Computed values

We ran HSE06 hybrid DFT on interstitial H in amorphous InGaZnO₄ (cooling rate of 3 × 10¹² K/s) (N = 3 sites, environment 1 In + 1 Zn, mean) (remark: a learned potential made the glass; probably too shallow; leaves out levels buried in the valence band) and found that its EKS(H, occupied) − EC at charge state -1 is -1.97 eV.